Calculated properties

Formula & Space group & Functional & Remark & Lattice thermal conductivity in the c direction at 300 K [W/(m·K)] \\
\hline
HgCdTe$_{2}$ & No. 115 & r2SCAN & doubtful: two programs disagree under PBEsol & 1.169 \\
Ge5Sn3 & P-4m2 & PBEsol & doubtful: two programs disagree under PBEsol & 7.083 \\